Simulation summary

1. CaIrInGa2Al [Pmma, orthorhombic], (001) surface plane, 7.1 Å thick film: DFT (PBEsol) density of states within about 0.2 eV of the Fermi energy 0.804 states/eV per atom
2. TaMoS2Se2 [P2/m, monoclinic], nanosheet, 1 monolayer: r2SCAN+D3(BJ) density of states within about 0.2 eV of the Fermi energy 0.466 states/eV per atom
3. Mo3Cr [P4/mmm, tetragonal]: r2SCAN meta-GGA (remark: doubtful) density of states within about 0.2 eV of the Fermi energy 0.511 states/eV per atom
4. SnAu, (110)-oriented slab, roughly 15 Å in thickness, outermost Sn sites occupied by In: HSE06 hybrid DFT density of states within about 0.2 eV of the Fermi energy 0.344 states/eV per atom
5. Ti2IrGe2 [P4/mnc, tetragonal], (100) surface plane, 12.8 Å thick film: HSE03 density of states within about 0.2 eV of the Fermi energy 0.435 states/eV per atom
6. Mn4RhCo3 [I4/mmm, tetragonal], (100) surface plane, 8.1 Å thick film: BEEF-vdW density of states within about 0.2 eV of the Fermi energy 1.109 states/eV per atom, near-EF spin polarization 24.38 %, largest local spin magnetic moment μ_spin 3.491 μB
7. HfGe [Cmcm, orthorhombic], (100) surface plane, 9.3 Å thick film: r2SCAN meta-GGA (remark: doubtful) density of states within about 0.2 eV of the Fermi energy 0.588 states/eV per atom
8. SrMgAg2In2 [P-3m1, trigonal], (11-20) surface plane, 9.4 Å thick film: WC (remark: doubtful) density of states within about 0.2 eV of the Fermi energy 0.567 states/eV per atom
9. Mg3ZnIn [C2/m, monoclinic], (100) surface plane, 10.0 Å thick film: SCAN+rVV10 density of states within about 0.2 eV of the Fermi energy 0.359 states/eV per atom
10. NdIr2Ge2 [P4/nmm]: DFT (PBEsol) density of states within about 0.2 eV of the Fermi energy 2.579 states/eV per atom, near-EF spin polarization 5.43 %, largest local spin magnetic moment μ_spin 0.187 μB
11. SrCaRhGa [R3m, rhombohedral]: HSE06 hybrid DFT density of states within about 0.2 eV of the Fermi energy 0.583 states/eV per atom
12. Mg2ScPd2 [P-3m1], (11-20) surface, 9.0 Å film: r2SCAN meta-GGA density of states within about 0.2 eV of the Fermi energy 0.553 states/eV per atom